First-principles data

LiCl (space group F-43m), (110) surface, 15.4 Å film / HSE / electron affinity (EA) 1.33 eV
WMoO6 (space group #6), ultrathin sheet, 2-layer / GGA-PBEsol (remark: doubtful) / electron affinity (EA) 8.04 eV